Simulation summary

When a Ga atom (bonded to 4 O; 3.96 Å from the defect) at an O vacancy with one H 3.4 Å away (charge +1; as H on metal; the missing O was bonded to 2 Ga and 1 Zn; the metals nearest to the vacant site are Ga at 1.7 Å, Ga at 2.0 Å, Zn at 2.1 Å, Ga at 3.3 Å and Zn at 3.4 Å) in amorphous Ga-Zn oxide (Ga:Zn = 2:1) is calculated with HSE06 on r2SCAN geometries (remark: such values missed their lab check; a learned potential made the glass), the quadrupole interaction constant C_Q of the ⁷¹Ga nucleus is 17.9 MHz.